First-principles data

When L10 AuCu (space group P4/mmm, #123) (+0.8% axial strain in the [110] direction) is calculated with vdW-DF3-opt2 (remark: doubtful), the mean Fermi velocity ⟨v_F⟩ is 9.648 10⁵ m/s.
We ran r²SCAN on W2RuPt (space group P4/mmm, #123) and found that its mean Fermi velocity ⟨v_F⟩ is 6.602 10⁵ m/s, its shear modulus (VRH average) is 177.4 GPa, its aggregate Young's modulus Y (VRH) is 451.1 GPa, its C11 is 466.8 GPa, its C12 is 299.3 GPa and its C13 is 220.3 GPa.
We ran GW (G0W0 from PBEsol) on RuSi (space group P6_3/mmc, #194) (remark: doubtful) and found that its mean Fermi velocity ⟨v_F⟩ is 2.409 10⁵ m/s.
When RbPrSe2 (space group R-3m) (at 1.5 GPa) is calculated with mBEEF, the mean Fermi velocity ⟨v_F⟩ is 0.633 10⁵ m/s, the spin polarization near the Fermi level is 100 % and the maximum local spin moment is 1.953 μ_B.
We ran HSE03 on SrZnSn (space group P-6m2) (on the lattice of SrAgSn) (remark: doubtful) and found that its mean Fermi velocity ⟨v_F⟩ is 6.909 10⁵ m/s.
When MgNiN (space group P4/mmm, #123) is calculated with vdW-DF2, the mean Fermi velocity ⟨v_F⟩ is 2.854 10⁵ m/s, the shear modulus (VRH average) is 59.55 GPa, the aggregate Young's modulus Y (VRH) is 153.3 GPa, the C11 is 179.6 GPa, the C12 is 50.84 GPa and the C13 is 67.74 GPa.
We ran GGA-PBEsol on Hf2FeAl (space group P4/mmm, #123) (remark: doubtful) and found that its mean Fermi velocity ⟨v_F⟩ is 2.899 10⁵ m/s.
We ran r²SCAN on AuCu3 (space group Pmm2) (remark: doubtful) and found that its mean Fermi velocity ⟨v_F⟩ is 9.307 10⁵ m/s.